Simulation summary

HfMoZn4 (F-43m), (110) surface, sites: 2 | RPA, on RPBE's structures | CO adsorption energy E_ads calculated within the random-phase approximation (RPA) -2.19 eV
ZrPt5Ga (P4/mmm), (001) surface | RPA, on RPBE's structures | CO adsorption energy E_ads calculated within the random-phase approximation (RPA) -1.12 eV